DFT results

crystal; symmetry; system; method; Sb isomer shift δ (vs. InSb) [mm/s]; antimony nuclear quadrupole coupling e²Qq [mm/s]; zz component of the Sb electric-field-gradient tensor in its principal axis system [×10²¹ V/m²]; electric field gradient asymmetry η at the antimony nucleus
orthorhombic V12Ge3Sb; Pmmm, No. 47; 121Sb nuclear gamma resonance (NGR) spectrum; r²SCAN; 3.47; -1.11; 2.53; 0.25
RbSbP2S6; P21; 121Sb Mössbauer spectrum; r²SCAN+rVV10; -6.75; 6.40; -14.6; 0.16
orthorhombic V2RbSbO8; Pnma, No. 62; 121Sb nuclear gamma resonance (NGR) spectrum; r²SCAN; 9.01; -0.65; 1.49; 0.42
Ba2Pt6BSb; R-3m; 121Sb Mössbauer spectrum; r²SCAN; 2.93; 2.70; -6.15; 0.00
orthorhombic FeYb2SbO7; Imma, No. 74; 121Sb nuclear gamma resonance (NGR) spectrum; r²SCAN; 7.87; -5.61; 12.8; 0.36
monoclinic Au2RhBa8Sb; P2/m, No. 10; 121Sb nuclear gamma resonance (NGR) spectrum; r²SCAN; 0.75; -2.47; 5.64; 0.44
tetragonal InNi7Sb2; I4/mmm, No. 139; 121Sb nuclear gamma resonance (NGR) spectrum; r²SCAN; 2.19; 3.41; -7.78; 0.00
orthorhombic Ru6Nb5Sb; Immm, No. 71; 121Sb nuclear gamma resonance (NGR) spectrum; r²SCAN; 3.43; 2.08; -4.75; 0.04